Calculated properties

GaNaH4 (I-4) was studied in HSE06, where its calculated direct band gap equals 6.61 eV.
Within r²SCAN+rVV10, SnBaNa2S4 (I-42d) is found to have a density of 3.54 g/cm^3, an energy relative to competing phases of -16 meV per atom and a cohesive energy of 3.95 eV per atom. In the lab, it shows a density of 3.498 g/cm³ (tetragonal, single crystal, calculated from X-ray cell).
LaAl2B3O9 (P321) (gap: HSE06, wavelength: 589, thickness: 500) was studied in r²SCAN, where its calculated E_P at the smallest direct gap equals 0.03 eV.
Within r²SCAN, Cu3BS3 (Cc) is found to have a formation energy per atom of -0.3 eV per atom.
Lu2TlAsSe2 (P-3m1) (gap: HSE06, wavelength: 589, thickness: 500) was studied in r²SCAN with independent particles and HSE06's gap, where absorption reaches 1 per μm (remark: by direct transitions alone, 1.46 eV above the indirect gap), where its E(α = 1 μm⁻¹) equals 2.21 eV.
Ga3RhSr2 (P6/mmm) was studied in r²SCAN, where its density equals 5.39 g/cm^3, its cohesive energy equals 3.44 eV per atom and its density of states at the Fermi energy equals 0.73 per eV per atom.
Zn3Cs2S4 (C222) was studied in r²SCAN+rVV10, where its density equals 4.38 g/cm^3, its energy relative to competing phases equals 37 meV per atom and its cohesive energy equals 3.25 eV per atom. In experiments on Zn3Cs2S4 (Cs2Mn3S4 type, Ibam), the density is 4.22 g/cm³ (directly measured density).
B2CN2 (Pm) was studied in r²SCAN+rVV10, where its energy of exfoliation equals 23.3 meV/Å^2.
Within r²SCAN, Zn4MnMg (F-43m) is found to have a net spin moment of 0.0 μB/atom.
UNS (P4/nmm) (compare: unasked) was studied in PBEsol, where its PBEsol band gap equals 0.00 eV.
orthorhombic CoGdO3 was studied in PBE, where its V/N equals 11 A^3/atom.
Within r²SCAN, FeMg3S4 (Pm-3m) is found to have a density of 3.12 g/cm^3 and a cohesive energy of 4.02 eV per atom.
Within r²SCAN+rVV10, RuUSb (P-62m) is found to have a maximum local moment m_max of 2.16 Bohr magnetons, a saturation magnetization of 0.42 T, a spin polarization ratio at the Fermi energy (absolute value) of 72 % and an energy gain of the FM state over the most stable alternative spin configuration of 6 meV per magnetic atom.
CoBe2Al (Fm-3m) was studied in r²SCAN (remark: the magnetic order is undecided), where its maximum local moment m_max equals 0.40 Bohr magnetons, its saturation magnetization equals 0.00 T, its spin polarization ratio at the Fermi energy (absolute value) equals 0.0 % and its energy gain of the FM state over the most stable alternative spin configuration equals -2.3 meV per magnetic atom.
Tl2Na5Cl7 (Cmmm) was studied in r²SCAN, where its formation energy per atom equals -1.8 eV per atom.
Rh2TaHf (P4/mmm) was studied in PBE, where its formation energy per atom equals -0.6 eV per atom.